First-principles data

Q: What does HSE06 hybrid DFT give for an O vacancy with added N near the interface of amorphous Al2O3 on bixbyite In2O3(001) (5.2 Å into the amorphous Al2O3 from interface 1) (remark: one site in one model; a metastable level; this method missed its lab check)?
A: The transition level above valence band of bixbyite In2O3 (0/-1) is 2.43 eV.